{"formula": "KAgAlF5", "sg": "Pmmm, No. 47", "xc": "DFT-PBEsol", "remark": "doubtful: the cell and its end members may not have kept one structure", "enthalpy of mixing ΔH_mix from the P4/mmm end members K2AlF5 and Ag2AlF5 [meV/atom]": -0.406}